Computed values

DFT-PBEsol run on rhombohedral Au3Cu2 [#166] finished: formation energy = 0.01 eV/atom
hybrid DFT (HSE06) run on rhombohedral Cd3SnPbSe5 [#160] (remark: doubtful: it includes the strain energy of another functional's geometry) finished: formation energy = -0.56 eV/atom
BEEF-vdW run on TiMo2TaTe8 [Pmm2] (remark: doubtful: it includes the strain energy of another functional's geometry) finished: formation energy = -0.30 eV/atom
TPSS run on rhombohedral NiCuCl6 [#148] (remark: doubtful: it includes the strain energy of another functional's geometry) finished: formation energy = -0.28 eV/atom
DFT (r2SCAN) run on rhombohedral ZnGa4As4S [#160] finished: formation energy = -0.54 eV/atom
DFT (r2SCAN) run on Au4MnTe4 [I-42m] finished: formation energy = -0.12 eV/atom
DFT (r2SCAN) run on cubic HfAuCu4 [#216] finished: formation energy = -0.28 eV/atom
PET-OMat-S (machine-learned potential) run on rhombohedral BaIrCu2 [#166] finished: formation energy = -0.04 eV/atom
optPBE-vdW run on tetragonal AgBi3As2Te2 [#115] finished: formation energy = 0.10 eV/atom
vdW-DF2 run on Ca2Ta2O7 [Fd-3m] finished: formation energy = -3.46 eV/atom
DFT-PBEsol run on hexagonal SrAuCu4 [#187] finished: formation energy = -0.16 eV/atom
SevenNet-0 (machine-learned potential) run on orthorhombic Mn14FeGa [#38] finished: formation energy = 0.03 eV/atom